Simulation summary

monoclinic La2CrO6 (space group C2/c, monoclinic), holes by r2SCAN with spin–orbit coupling -> Seebeck coefficient at 900 K (doping 1e+18 per cm³) 855 μV/K, Seebeck coefficient at 900 K (doping 1e+19 per cm³) 657 μV/K, Seebeck coefficient at 900 K (doping 1e+20 per cm³) 458 μV/K, Seebeck coefficient at 900 K (doping 1e+21 per cm³) 259 μV/K